## trigonal Ni₂Cu₇ (space group P3̄1m), (101̄0) facet, 7.5 Å film
DFT-LDA results
electron work function: 4.71 eV

## orthorhombic CaAuZn₃ (space group Cmcm), (110) facet, 20.5 Å film
r2SCAN+D3(BJ)-ATM+SOC results
electron work function: 3.80 eV

## tetragonal Sr₂CaMg₃ (space group P4/mmm), (110) facet, 8.6 Å film
r²SCAN results
electron work function: 2.97 eV

## monoclinic Ir₈Rh₂Co (space group C2/m), (100) facet, 13.2 Å film
HSE results
electron work function: 4.88 eV

## rhombohedral Ba₂Au₃ (space group R3̄m), (101̄1) facet, 12.2 Å film
WC results
electron work function: 1.97 eV

## cubic LiTaIrAl (space group F4̄3m), (110) facet, 15.1 Å film
HSE results
electron work function: 3.82 eV

## tetragonal Mo₅Al₃ (space group I4/mcm), (001) facet, 11.1 Å film
r²SCAN results
electron work function: 4.42 eV

## tetragonal MoNiCu₂ (space group P4mm), (110) facet, 9.1 Å film
GGA-PBEsol results
electron work function: 4.54 eV

## trigonal TiNb₂Ru₃ (space group P3̄m1), (112̄0) facet, 6.6 Å film
HSE12 results
electron work function: 4.75 eV

## monoclinic LiFePb₂O₆ (space group C2/c), (010) facet, 7.9 Å film
GGA-PBEsol results
remark: not the ground state
electron work function: 5.02 eV

## CoGaGe (space group F-43m), (110) surface, 5.9 Å film
r²SCAN results
electron work function: 4.76 eV

## tetragonal NbIr₄Al₅ (space group P4/mmm), (110) facet, 8.4 Å film
HSE results
electron work function: 4.90 eV

## hexagonal Mg₂PdAl (space group P6₃/mmc), (0001) facet, 4.3 Å film
mBEEF results
remark: doubtful
electron work function: 2.78 eV

## tetragonal YMn₂Si₂ (space group I4/mmm), (100) facet, 7.7 Å film
HSE12 results
remark: doubtful
electron work function: 4.18 eV

## Mg₈La, (110)-oriented film, about 14 Å thick ({100} on the underlying cubic axes), with Cd for the outermost Mg
HSE results
electron work function: 3.66 eV

## PdIn, (001) film, about 10 Å thick
r²SCAN results
electron work function: 4.35 eV

## monoclinic In₂Al (space group C2/c), (001) facet, 13.3 Å film
GGA-PBEsol results
electron work function: 4.00 eV

## monoclinic TaNb₄Se₂S₂ (space group C2/m), (001) facet, 13.9 Å film
r²SCAN results
electron work function: 4.13 eV

## Rh₂AgSn₂, (100)-oriented film, about 11 Å thick (on the ordered crystal's own axes), with Ir for the outermost Rh
GGA-PBEsol results
electron work function: 4.76 eV

## orthorhombic Ag₂Cu₃Al₈ (space group Cmmm), (110) facet, 13.7 Å film
HSEsol results
electron work function: 4.34 eV

## tetragonal TaNi₂Al₃ (space group P4/mmm), (110) facet, 8.1 Å film
vdW-DF3-opt2 results
electron work function: 4.69 eV

## orthorhombic Y₄ZnGa₃ (space group Imm2), (100) facet, 9.9 Å film
BEEF-vdW results
electron work function: 3.39 eV

## orthorhombic RuCoCu₂Al₅ (space group Imm2), (010) facet, 6.2 Å film
MS-PBEl results
remark: doubtful
electron work function: 4.22 eV

## TaAu₅, (101̄0)-oriented film, about 13 Å thick ({11-20} on the underlying hexagonal axes)
rMS-RPBEl results
electron work function: 5.07 eV

## NiSe (space group P42/mnm), (110) surface, 9.1 Å film
HSE results
electron work function: 4.89 eV

## cubic HfCrRuAl (space group F4̄3m), (110) facet, 6.6 Å film
GGA-PBEsol results
electron work function: 4.45 eV

## monoclinic Hf₂TaTe₆ (space group C2/m), ultrathin sheet, 2 layers
r2SCAN+D3(BJ) results
electron work function: 4.65 eV

## cubic Ti₂Rh₆B (space group Fm3̄m), (111) facet, 18.0 Å film
r2SCAN+rVV10 results
electron work function: 5.32 eV

## ZrTe, neutral Zr-on-Te antisite in a sheet, 36-atom cell
r2SCAN+D3(BJ)-ATM results
remark: doubtful
electron work function: 3.81 eV

## AuAgSb (space group F-43m), (110) surface, 4.5 Å film
optB86b-vdW results
remark: doubtful
electron work function: 4.86 eV

## tetragonal Ti₂CrRh (space group P4/mmm), (110) facet, 6.4 Å film
r²SCAN results
electron work function: 4.34 eV

## rhombohedral Sc₃C (space group R3̄m), (112̄0) facet, 6.5 Å film
GGA-PBEsol results
electron work function: 3.04 eV